First-principles data

amorphous SiO2 with 4.1 OH per nm², reaction C5H13O3Si* + H* → C5H14O3Si at a full inhibitor layer of trimethoxy(propyl)silane (bound by Si(nPr)(OMe)3 + H* → SiC5H13O2* + CH4O; 2.8 per nm²), 1.45 nm² cell by r2SCAN+rVV10 (remark: one patch of a glass that a learned potential made; the slab has a lower form) → H-O distance at the transition state (a bond that the reaction forms) 1.07 Å, O-Si distance at the transition state (a bond that the reaction forms) 2.01 Å, O-H distance at the transition state (a bond that the reaction breaks) 1.38 Å, O-Si distance at the transition state (a bond that the reaction breaks) 1.81 Å, lower bound on the transition state's imaginary frequency 318 cm-1
amorphous Ta2O5 surface bearing 4.7 OH groups per nm², reaction C5H13O3Si* + H2 → C5H14O3Si + H* at a full inhibitor layer of trimethoxy(propyl)silane (bound by Si(nPr)(OMe)3 + H* → SiC5H13O2* + CH4O; 1.6 per nm²), supercell area of 1.27 nm² by r2SCAN+rVV10 (remark: one patch of a glass that a learned potential made; the slab has a lower form) → H-O distance at the transition state (a bond that the reaction forms) 1.11 Å, H-Ta distance at the transition state (a bond that the reaction forms) 1.94 Å, H-H distance at the transition state (a bond that the reaction breaks) 1.11 Å, O-Ta distance at the transition state (a bond that the reaction breaks) 2.27 Å, lower bound on the transition state's imaginary frequency 583 cm-1, zero-point correction to the transition-state energy (relative to the separated reactants) 0.11 eV
Cu2O(100) slab with 5.6 bridge-bonded OH per nm² (native Cu oxide model), reaction Ru(tmm)(CO)3 → C7H5O3Ru* + H* (by C-H scission; Ru(tmm)(CO)3 = tricarbonyl(trimethylenemethane)ruthenium), supercell area of 1.43 nm² by r2SCAN+rVV10 → H-O distance at the transition state (a bond that the reaction forms) 1.29 Å, C-Cu distance at the transition state (a bond that the reaction forms) 1.95 Å, C-H distance at the transition state (a bond that the reaction breaks) 1.36 Å, lower bound on the transition state's imaginary frequency 1046 cm-1
amorphous Al2O3 with 7.2 OH per nm², reaction O-H* + butanal → O-(butanal·H)*, 1.11 nm² cell by r2SCAN+rVV10 (remark: one patch of a glass that a learned potential made; other bonds change too; the slab has a lower form) → H-O distance at the transition state (a bond that the reaction forms) 1.28 Å, C-O distance at the transition state (a bond that the reaction forms) 1.67 Å, O-H distance at the transition state (a bond that the reaction breaks) 1.16 Å, lower bound on the transition state's imaginary frequency 560 cm-1